DFT results

rev-vdW-DF2 predicts that GeBi4Te7 in P-3m1 (-1.5% (0001) biaxial strain) has a lattice parameter a of 4.329 angstrom, a length of lattice vector c of 24.49 angstrom, a mass density of 7.527 g/cc, an average nearest-neighbour interatomic distance of 3.068 angstrom, a d_min(Ge–first shell) of 3.007 angstrom and a first-shell Ge bond distance (max.) of 3.007 angstrom. Experiment gives unstrained GeBi4Te7 (GeSb4Te7 type, trigonal, P-3m1) a = 4.36 Å. Experiment gives unstrained GeBi4Te7 (hexagonal, P-3m1) a density of 7.61 g/cm³.